According to r2SCAN, HgIn4Te3 (C2/m, monoclinic) has a shear modulus of 10 GPa and a Young's modulus of 26 GPa.

At the r2SCAN+U level, NiTi2O5 (C2/c, monoclinic) shows a shear modulus of 85 GPa and a Young's modulus of 223 GPa.

According to r2SCAN, beta-brass (CuZn) (Pm-3m, cubic) has a shear modulus of 41 GPa and a Young's modulus of 111 GPa. In the lab, it shows a shear modulus of 36.9 GPa (298 K, Hill average of single-crystal elastic constants, ultrasonic). In the lab, CuZn (bcc) shows a Young's modulus of 98.067 GPa (polycrystal).

At the r2SCAN level, NdIrGe (Pnma, orthorhombic) shows a shear modulus of 43 GPa and a Young's modulus of 115 GPa.